Simulation summary

Formula & Case & Theory & Remark & Result \\
\hline
amorphous HfO2 with 6.7 OH per nm² & trimethylgallium adsorbed on a full inhibitor layer of aniline (bound by aniline + OH* → C6H6N* + H2O; 4.2 per nm²), 1.19 nm² cell, gas at 10 Pa & transition-state theory on ωB97M-V//r2SCAN+rVV10 & not checked against measurements; one patch of a glass that a learned potential made; with estimated vibrations & lg θ_eq for molecular adsorption at 250 °C, with no reactions considered -6.8 \\
bare TiN(100) & reaction [C6H6N]* + Ru(cymene)(chd) → [C6H6N]Ru(cymene)* + chd (Ru(cymene)(chd) = (1,3-cyclohexadiene)(p-cymene)ruthenium) at a full inhibitor layer of aniline (bound by aniline → C6H6N* + ½ H2; 4.5 per nm²), less one molecule per cell,, 1.78 nm² cell & r2SCAN+rVV10 & not checked against measurements & reaction energy between isolated reactants and isolated products 1.94 eV \\
methylated a-SiO₂ representing SiOCH, with surface densities of 2.8 nm⁻² for Si-CH₃ and 1.4 nm⁻² for OH & bis(1-dimethylamino-2-propoxo)copper adsorbed, A = 1.45 nm², P = 10 Pa & transition-state theory on ωB97M-V//r2SCAN+rVV10 & not checked against measurements; one patch of a glass that a learned potential made; the slab may have a lower form & lg θ_eq for molecular adsorption at 250 °C, with no reactions considered -2.0 \\
bare W(110) & bis(acetylacetonato)dioxomolybdenum adsorbed on a full inhibitor layer of butanethiol (bound by BuSH → C4H9S* + ½ H2; 6.1 per nm²), less one molecule per cell,, 1.48 nm² cell, gas at 10 Pa & transition-state theory on r2SCAN+rVV10 & not checked against measurements; the reference layer relaxed to a lower form; with estimated vibrations & lg θ_eq for molecular adsorption at 250 °C, with no reactions considered -6.6 \\